Simulation summary

crystal; space group; system; theory; surface energy per unit area [J/m2]
cesium triborate; P2₁2₁2₁; (001) slab, terminated by a half-occupied layer of O, with B, a half-occupied layer of O, O, Cs, B, B, O, O, O, O, B, B, Cs, O, 2 O, B, B, 2 O and O beneath; DFT-r2SCAN; 0.58
MgHgSe2; P3m1; (11-20) surface, ending in MgHgSe2 over MgHgSe2; r2SCAN+rVV10; 0.42
CoSi₃P₃; P2₁; (001) slab, P-terminated, with SiP beneath; DFT-r2SCAN; 1.40
Sc₄Ir₂Cu; R3̄m; (0001) slab, Sc-terminated, with Ir beneath; DFT-r2SCAN; 1.16